DFT results

Q: What does PBEsol give for tetragonal AgCuPS4 [I-4, no. 82] (biaxially strained by -3% in the (001) plane)?
A: The density of states within about 0.2 eV of the Fermi energy is 0.855 states/eV per atom, the strain energy is 4.124 meV per atom and the mean in-plane stress (negative in compression) is -0.684 GPa.